{"compound": "clean Si-Co-Si trilayer-terminated CoSi2(111)", "system": "surface Co atom (bonded to 7 Si, and to C of the adsorbate; 0.5 Å below the adsorbate-free surface's top heavy atom) beside reacted CF2 (split into CF (on Co and Si) and F (on Si)), at a coverage of 0.91/nm²", "method": "PBEsol ΔSCF on r2SCAN+rVV10 geometries", "remark": "its lab check passed, but had no case like this; other products may be lower", "XPS chemical shift of Co 2p3/2 from the substrate component [eV]": -0.21}
{"compound": "porous OSG low-k dielectric (SiCOH) with Si:CH3 = 3:2 (represented by Si27C18O45H54)", "system": "reaction Si-O + HF → Si-F + H-O of one molecule with one Si-O bond, min. found across such bonds", "method": "r2SCAN on r2SCAN+rVV10 geometries", "remark": "the same calculation in r2SCAN+rVV10 missed its lab check on reaction energies; the glass is a bond-switching model", "energy of reaction from the separated gas molecule and glass, negative when energetically favored [eV]": -0.60}
{"compound": "otherwise H-covered Si(001)-2×1 with rebonded SB steps", "system": "reaction Si3H8(g) → Si2H5* + SiH3* (dissociative adsorption) at two neighbouring rebonded atoms at a step's foot (bare Si and bare Si), 4.73 nm² cell", "method": "transition-state theory on RPBE//r2SCAN+rVV10", "remark": "r2SCAN+rVV10 missed its lab check on barriers; a barrierless path may exist", "common logarithm of the barrier-crossing frequency per free site, in s⁻¹, from the gas at 1 Torr and 400 °C": -3.3, "common logarithm of the barrier-crossing frequency per free site, in s⁻¹, from the gas at 1 Torr and 600 °C": -2.3, "common logarithm of the barrier-crossing frequency per free site, in s⁻¹, from the gas at 1 Torr and 800 °C": -1.6, "common logarithm of the barrier-crossing frequency per free site, in s⁻¹, from the gas at 1 Torr and 1000 °C": -1.1}
{"compound": "CeF6³⁻ (aq)", "system": "octahedral, one unpaired electron", "method": "B3LYP-D4/C-PCM with no outer waters", "zero-point energy correction [kJ/mol]": 15.1, "harmonic ν_s(Ce–L) [cm⁻¹]": 369, "Ce coordination number": 6}
{"compound": "(010) 180° domain wall in orthorhombic Pca21 ZrO2", "system": "tetragonal pattern retained, polar layers in registry, ε_a = 0% and ε_b = +3% normal to the polar axis", "method": "HSE06 on r2SCAN+rVV10 geometries", "remark": "not checked against measurements", "σ_DW [mJ/m²]": 240.4, "barrier for rigid one-step wall motion, O staying in its cation tetrahedron [mJ/m²]": 5.2}
{"compound": "isolated neutral Mo–Re diatomic system", "system": "head-on impact, CM-frame energies, lowest electronic state obtained", "method": "scalar-relativistic Hartree-Fock", "remark": "not checked against measurements; lacks spin-orbit coupling, which matters here", "classical turning point at 10 eV [angstrom]": 1.671, "classical turning point at 30 eV [angstrom]": 1.413, "classical turning point at 100 eV [angstrom]": 1.164}
{"compound": "isolated neutral V–Bi diatomic system", "system": "most stable electronic state found, plus sign indicates excess positive charge on the Bi side", "method": "scalar-relativistic r2SCAN", "dipole moment with the atoms 0.7 Å apart [D]": -2.53, "dipole moment with the atoms 0.8 Å apart [D]": -2.28, "dipole moment with the atoms 0.9 Å apart [D]": -2.84, "dipole moment with the atoms 1 Å apart [D]": -4.04, "dipole moment with the atoms 1.1 Å apart [D]": -4.74, "dipole moment with the atoms 1.2 Å apart [D]": -1.41}
{"compound": "bare wurtzite ZnO(10-10)", "system": "reaction Zn* + Hacnac(g) → Zn(acnac)* + H* (on O) (acnac = 4-iminopent-2-en-2-olate) at a top Zn atom (originally bonded to 3 O), 1.34 nm² cell", "method": "r2SCAN+rVV10", "remark": "not checked against measurements", "reaction energy of the ligand's uptake [eV]": -2.20}